Simulation summary

Ti6ReMoNi4 [I4/mmm] by PBEsol (remark: doubtful: the cell and its end members may not have kept one structure) → enthalpy of mixing ΔH_mix from the P4/mmm end members Ti3MoNi2 and Ti3ReNi2 -3.661 meV atom⁻¹